DFT results

[HSE06] HfSiO4 in I41/amd, vacancy of O next to a vacancy of O, charge +1, spin 1/2, about C2v symmetry, nucleus: O with 1 Si at 1.63 Å and 2 Hf at 2.14 to 2.22 Å, 3.51 Å from the atom with the most spin, mean of 4 alike: integrated p spin density inside the atomic PAW sphere = 0.006 electrons
[r²SCAN] 2H-molybdenum disulfide in P6_3/mmc, (C(S)–H(i)) defect complex, 2H polytype, at the measured lattice, charge -1, C3v symmetry, local vibrational mode: the highest of 5, mainly a stretch of C-H: harmonic frequency = 3093 cm⁻¹, harmonic wavenumber with deuterium substituted for the hydrogen atom of the defect = 2276 cm⁻¹, harmonic LVM frequency (defect carbon as ¹³C instead of ¹²C) = 3083 cm⁻¹
[rev-vdW-DF2] Cl-adatom-covered C49-TiSi2(021) (Si-terminated, axes a < c < b), 1.36 nm² cell (remark: the surface itself rearranges; at best metastable in rev-vdW-DF2; lies above a mixture of thinner and denser layers in rev-vdW-DF2; may be far too high, as forms that rebuild the surface were set aside): Φ(θ = 11.8 nm⁻²) = 5.54 eV, average Bader charge per adsorbate at a coverage of 11.8 nm⁻² = -0.68 e
[ωB97M-V/SMD//B3LYP-D4 with 12 explicit outer waters] aqueous-phase ligand substitution step [Zn(NH3)2(H2O)4]²⁺ + NH3 ⇄ [Zn(NH3)3(H2O)3]²⁺ + H2O (remark: this method missed its lab check; the method's mean absolute error on like measurements is 1.8 log units): log K for binding at 25 °C = 2.9, standard Gibbs energy of reaction (Δ_rG°) at 25 °C = -16.4 kJ mol⁻¹
[PBE0-D3(BJ)//ωB97X-D3(BJ)] the gas-phase dissociative electron attachment e⁻ + GeHBr → GeH⁻ + Br (remark: not checked against measurements): reaction threshold energy from thermochemistry at 0 K = 2.28 eV
[HSE06] alpha-As2Te3 in C2/m, N on Te's site, on the 4i site with 3 As neighbours at a mean 2.80 Å (remark: this charge state isn't settled): nearest-neighbor N-As distance (charge state -1) = 1.90 Å, displacement of N from the lattice site in charge state -1 = 1.06 Å
[r²SCAN] nickel monoaluminide in Pm-3m, suspended (110)-oriented film, 1.82 nm in thickness,, 9 atomic layers, with 8.6 F atoms/nm² adsorbed in an ordered layer on the top face (remark: this method missed its lab check on elements' work functions): average work function of the top and bottom surfaces = 4.99 eV
[B2GP-PLYP-D3(BJ)//ωB97X-D3(BJ)] gas-phase dissociative electron attachment e⁻ + SiH(OEt)3 → SiH(OEt)2⁻ + OEt (remark: not checked against measurements; a structure keeps a stray imaginary mode): reaction threshold energy from thermochemistry at 0 K = 4.01 eV
[ωB97X-D3(BJ)] gaseous BOF, name: fluorooxoboron: distance between B and O = 1.208 Å, distance between B and F = 1.289 Å, bond angle ∠(F–B–O) = 180 °
[r²SCAN+rVV10//rev-vdW-DF2] an adlayer of atomic F on Si-terminated TaSi2(10-12), 1.53 nm² cell (remark: not checked against measurements; the surface itself rearranges; may be far too high, as forms that rebuild the surface were set aside): E_f per adsorbate at 15.7 nm⁻² (average, referenced to F2(g)) = -4.07 eV, E_f per adsorbate at 19.6 nm⁻² (average, referenced to F2(g)) = -4.05 eV
[ωB97M-V/C-PCM//B3LYP-D4] the aqueous cleavage of the Si-N bond of Si(NH2)3-N(SiH3)2 (a cluster model of silicon nitride) by water (helped by H2SO4), 3 further explicit waters, etchant at 1 mol/L, its parts already together, associative path (remark: this method missed its lab check; in ωB97M-V/SMD it lies below a neighboring minimum, so is no barrier from that side): ΔG(separated reactants → TS2) at 25 °C (H transfer) = -40.7 kJ mol⁻¹
[transition-state theory on r²SCAN+rVV10] otherwise clean AlN(10-10) surface, reaction H* + H* → H2(g) (recombinative desorption) at two top atoms that surface each other across a trough (Al-H and N-H), 1.23 nm² cell (remark: this method missed its lab check on barriers; the products lie above the transition state): log10(k/s⁻¹) at 1100 °C = 9.1, log10(k/s⁻¹) at 1350 °C = 9.7, log10(k/s⁻¹) at 1600 °C = 10.1
[ωB97M-V/SMD//B3LYP-D4] intermediate in the aqueous cleavage of the Si-C bond of Si(CH2SiH3)F2-CH2SiH3 (a cluster model of SiC or SiCO) by F⁻, 3 further explicit waters, etchant at 1 mol/L, associative path; at this point: adduct: Wiberg bond index of the Si–C bond to the leaving group = 0.78, q_IAO(central Si) = 1.78 e, leaving-carbon IAO charge = -1.10 e
[PBE0-D3(BJ)//ωB97X-D3(BJ)] gas-phase dissociative ionization e⁻ + Zr(tBu)Cl3 → Zr(tBu)Cl2 + Cl⁺ + 2 e⁻ (remark: not checked against measurements): reaction threshold energy from thermochemistry at 0 K = 17.98 eV
[transition-state theory on r²SCAN+rVV10] clean Mo(110) surface, RuO4 adsorbed, 1.12 nm² cell, gas at 10 Pa: lg θ_eq for molecular adsorption at 250 °C, with no reactions considered = 0.0
[LC-ωPBE-D3(BJ)/SMD//B3LYP-D4] the aqueous reaction CH3COOH + Ga(OH)2(AsH2)(H2O) → Ga(OH)2(OC(O)(CH3))(H2O) + AsH3, undissociated molecules at 1 mol/L in pure water, no explicit solvent (remark: checked against only a few measurements): Gibbs free energy change for the reaction at 25 °C = -19.4 kJ mol⁻¹